Computed values

[RPBE on r2SCAN+rVV10 geometries] short-circuited W(110)/Pca2_1-Hf0.5Zr0.5O2(001)/W(110) heterostructure, 8 cation planes thick, ordered alloy, bcc W strained to fit the film, abrupt single-domain model, polarization counted from cubic fluorite, with Sr in place of all the outermost cations and 1 O removed for each outermost cation at its top interface, polarized away from the top interface (remark: not checked against measurements): electron barrier shift ΔΦ_e at the upper interface (nonstoichiometric minus stoichiometric) = -0.45 eV
[PBEsol on r2SCAN+rVV10 geometries] slab of Pca2_1 Hf0.5Zr0.5O2(001) in contact on both sides with the Si face of short-circuited CoSi2(001) electrodes, 8 cation planes thick, ordered alloy, fluorite-type CoSi2 strained to fit the film, abrupt single-domain model, polarization counted from cubic fluorite, with 1 O removed for each outermost cation at its top interface, polarized away from the top interface (remark: not checked against measurements; the electrode is strained by up to 5.1%): electron barrier shift ΔΦ_e at the upper interface (nonstoichiometric minus stoichiometric) = -0.04 eV
[LDA on r2SCAN+rVV10 geometries] short-circuited Pt(111)/wurtzite AlN(0001)/Pt(111) capacitor, 8 cation planes thick, fcc Pt strained to fit the film, single domain, with 1/3 F added for each outermost cation at its top interface, polarized away from the top interface (remark: not checked against measurements; an interface reacted; an electrode reconstructed in the reference capacitor): electron barrier shift ΔΦ_e at the upper interface (nonstoichiometric minus stoichiometric) = -0.40 eV
[RPBE on r2SCAN+rVV10 geometries] a shorted capacitor of polar (Pca21) ZrO2 (111) between Ru(0001) electrodes, 6 cation planes thick, hcp Ru strained to fit the film, abrupt single-domain model, polarization counted from cubic fluorite, with 1 O added for each outermost cation at its top interface, polarized away from the top interface (remark: not checked against measurements): electron barrier shift ΔΦ_e at the upper interface (nonstoichiometric minus stoichiometric) = 0.73 eV